Calculated properties

According to transition-state theory on HSE06-D3(BJ)//r²SCAN+rVV10, the etch step (*O)3SiF + H2O(g) → (*O)2SiF(OH) + *OH (H2O breaking the Si-O back bond; biaxially strained by +4%) on α-cristobalite SiO2(101) surface with 4.9 single silanols/nm² (A_cell = 1.76 nm²) (remark: r2SCAN+rVV10 missed its lab check on barriers; a higher saddle may lie on the way; the reference surface relaxed to a lower form) has a log10 of the rate of crossing the barrier in s⁻¹ (from the gas at 1 Torr, per free site, 25 °C) of -13.8, a log10 of the rate of crossing the barrier in s⁻¹ (from the gas at 1 Torr, per free site, 250 °C) of -7.0, a log10 of the rate of crossing the barrier in s⁻¹ (from the gas at 1 Torr, per free site, 600 °C) of -3.3, a log10 of the rate constant of crossing the barrier in s⁻¹ (from the adsorbed state, 25 °C) of -13.6, a log10 of the rate constant of crossing the barrier in s⁻¹ (from the adsorbed state, 250 °C) of -2.5 and a log10 of the rate constant of crossing the barrier in s⁻¹ (from the adsorbed state, 600 °C) of 3.5.
At the transition-state theory on r²SCAN+rVV10 level, the reaction Ga(CH3)3(g) + H* → Ga(CH3)2* + CH4(g) (exchange with a surface group; the two bonds swap partners) at a surface Ge atom on hydrogen-covered germanium (110) surface (in-plane supercell area 1.36 nm²) (remark: not checked against measurements) shows a log10 of the rate of crossing the barrier in s⁻¹ (from the gas at 1 Torr, per free site, 300 °C) of -6.0, a log10 of the rate of crossing the barrier in s⁻¹ (from the gas at 1 Torr, per free site, 400 °C) of -5.1, a log10 of the rate of crossing the barrier in s⁻¹ (from the gas at 1 Torr, per free site, 500 °C) of -4.5, a log10 of the rate constant of crossing the barrier in s⁻¹ (from the adsorbed state, 300 °C) of 2.9, a log10 of the rate constant of crossing the barrier in s⁻¹ (from the adsorbed state, 400 °C) of 4.2 and a log10 of the rate constant of crossing the barrier in s⁻¹ (from the adsorbed state, 500 °C) of 5.2.
At the transition-state theory on HSE06-D3(BJ)//r²SCAN+rVV10 level, the etch step (*Si)2(*SiH)Si• + CF4(g) → (*Si)2(*SiH)SiF + CF3(g) (the dangling bond taking F from CF4) on Si(100)-(2×1), with one H on each dimer atom (1.18 nm² cell) (remark: this method missed its lab check on barriers; semilocal DFT tends to lower or remove radicals' barriers) shows a log10 of the rate of crossing the barrier in s⁻¹ (from the gas at 1 Torr, per free site, 25 °C) of -21.0, a log10 of the rate of crossing the barrier in s⁻¹ (from the gas at 1 Torr, per free site, 250 °C) of -10.4, a log10 of the rate of crossing the barrier in s⁻¹ (from the gas at 1 Torr, per free site, 600 °C) of -4.6, a log10 of the rate constant of crossing the barrier in s⁻¹ (from the adsorbed state, 25 °C) of -13.1 and a log10 of the rate constant of crossing the barrier in s⁻¹ (from the adsorbed state, 250 °C) of -1.9.
At the transition-state theory on HSE06-D3(BJ)//r²SCAN+rVV10 with a ωB97M-V cluster correction level, the etch step (*N)3SiF + HCl(g) → (*N)2SiClF + *NH (HCl breaking the Si-N back bond) on non-crystalline Si3N4 with surface concentrations [NH2] = 4.3 nm⁻² and [NH] = 4.3 nm⁻² (reacting Si: initial d(Si-F) = 1.61 Å, d(Si-N) = 1.74, 1.74, 1.75 Å, 1.74 Å bond broken, 1.16 nm² supercell) (remark: r2SCAN+rVV10 missed its lab check on barriers; a higher saddle may lie on the way; its edge-sharing tetrahedra may be unusually reactive; one patch of a glass that a learned potential made; one site of one small amorphous model; the saddle covers only a later part of the step; the surface is metastable, as it has a lower form) shows a log10 of the rate of crossing the barrier in s⁻¹ (from the gas at 1 Torr, per free site, 250 °C) of -11.7 and a log10 of the rate of crossing the barrier in s⁻¹ (from the gas at 1 Torr, per free site, 600 °C) of -6.1.